DFT results

Within rev-vdW-DF2, adsorbed RuH2(PF3)4 on Ru(0001) with preadsorbed CO at 5.7 per nm² (slab area 1.59 × 10⁻¹⁴ cm² per cell) (remark: it may split as it lands) is found to have a longest Ru-H bond length within the adsorbate of 1.95 Å.